Computed values

With r²SCAN+rVV10, we obtain for a-AsTeS (atomic ratio As:Te:S = 8:60:32) (remark: a learned potential made the glass) a harmonic heat capacity (100 K) of 0.198 J/(g K), a harmonic heat capacity (150 K) of 0.227 J/(g K), a harmonic heat capacity (200 K) of 0.242 J/(g K), a harmonic heat capacity (250 K) of 0.250 J/(g K), a harmonic heat capacity (300 K) of 0.256 J/(g K) and a harmonic heat capacity (400 K) of 0.261 J/(g K).